{"compound": "Cs5Ga2Al3Te10 (cesium gallium aluminum telluride)", "space_group": "#140", "method": "r2SCAN+rVV10", "magnetic moment [Bohr magnetons per atom]": 0.00}
{"compound": "Hf2Ta4C5 (hafnium tantalum carbide)", "space_group": "#5", "system": "dilute solid solution of copper", "method": "r²SCAN", "solution energy of Cu [eV]": 3.37, "solution energy of Cu referenced to its chemical potential at saturation [eV]": 3.37, "change in supercell volume due to one Cu atom [Å³]": -2.4, "ΔH_sol(saturation) − ΔH_sol(elemental reference) [eV]": 0.00}
{"compound": "monoclinic copper germanium sulfide", "method": "the study of doping limits (r2SCAN+rVV10, against HSE06's band edges)", "p-type doping limit above the VBM [eV]": -0.54, "n-type doping limit below the CBM [eV]": 0.42}
{"compound": "Rh2GaAs (rhodium gallium arsenide)", "space_group": "#26", "method": "r2SCAN+rVV10", "magnetic moment [Bohr magnetons per atom]": 0.00}
{"compound": "CuAlF6 (copper aluminum fluoride)", "space_group": "#148", "method": "r²SCAN", "mass density [g/cc]": 4.00, "energy relative to competing phases [meV per atom]": 36, "cohesive energy per atom [eV per atom]": 4.32}
{"compound": "HfZrSe2S2", "space_group": "P3m1", "method": "HSE06", "theoretical minimum direct band gap [eV]": 2.03, "bandgap calculated with spin–orbit coupling (SOC) [eV]": 1.18}
{"compound": "Ru2Ir3B3", "space_group": "P63/mmc", "method": "r²SCAN", "mass density [g/cc]": 14.94, "energy relative to competing phases [meV per atom]": 34, "cohesive energy per atom [eV per atom]": 6.78, "D(E_F) [per eV per atom]": 0.43}
{"compound": "Cu17ZnP9 (copper zinc phosphide)", "space_group": "#119", "system": "(411)-oriented surface", "method": "r²SCAN", "surface energy γ [J/m2]": 0.93}
{"compound": "chalcopyrite MnSnAs2", "method": "r²SCAN", "bulk modulus B_0 [GPa]": 56}
{"compound": "NiZn intermetallic", "space_group": "#63", "method": "r²SCAN", "magnetic moment [Bohr magnetons per atom]": 0.00}
{"compound": "Y2CBr2", "space_group": "#166", "method": "rev-vdW-DF2", "magnetic moment [Bohr magnetons per atom]": 0.00}
{"compound": "GeTe2 (germanium ditelluride)", "space_group": "#164", "system": "(11-21)-oriented surface", "method": "r2SCAN+rVV10", "surface energy γ [J/m2]": 0.38}
{"compound": "CuSbAs2", "space_group": "P-4m2", "system": "face: (0 0 1)", "method": "r2SCAN+rVV10", "area-weighted mean surface energy from the Wulff construction [J/m2]": 0.58, "area fraction of the dominant facet family in the Wulff shape [%]": 48, "flatness of the Wulff polyhedron": 1.01, "elongation of the equilibrium crystal habit": 1, "sphericity of the equilibrium crystal shape": 0.95, "energy of formation of a 5 nm nanocrystal [eV per atom]": 0.181}
{"compound": "Sr3IrO6 (strontium iridium oxide)", "space_group": "#148", "method": "r2SCAN+rVV10", "mean atomic volume [Å3/atom]": 15.8}
{"compound": "SrZnTe2", "space_group": "Pnma", "method": "r2SCAN+rVV10", "shear elastic modulus [GPa]": 19, "Young's modulus of elasticity [GPa]": 48}
{"compound": "Hf3Pt2CuInSn2", "space_group": "#44", "method": "HSE06", "theoretical minimum direct band gap [eV]": 0.93, "bandgap calculated with spin–orbit coupling (SOC) [eV]": 0.53}